Crystal & Case & Functional & Remark & Initial-state O 1s core-level shift (CLS) from the mean O binding energy in the defect-free film [eV] & Initial-state O 1s core-level shift (CLS) from the same atom's binding energy in the pristine structure [eV] \\
\hline
a-InGaO (In:Ga = 1:2) & O atom (bonded to 1 In and 2 Ga; 3.57 Å from the defect) at interstitial H (charge -1; as H on metal; nearest metals Ga at 1.7 Å, In at 1.9 Å, Ga at 3.0 Å, Ga at 3.3 Å and In at 3.3 Å) & DFT (r2SCAN) & not checked against measurements; a learned potential made the glass; usually not the lowest form at this charge; without the cell's charged background, about 0.2 eV higher per unit of positive charge; with the core hole its sign may differ & 0.21 & 0.05 \\